Compound	System	Theory	Remark	Lowest single-jump barrier, M–H → M′–H, charge -1 [eV]
low-density amorphous InGaZnO4 (mass density 5.24 g/cm³) containing an H_i defect	averaged over sites	r2SCAN	a learned potential made the glass; not checked against measurements; in r2SCAN it would probably ionise first at some sites	0.69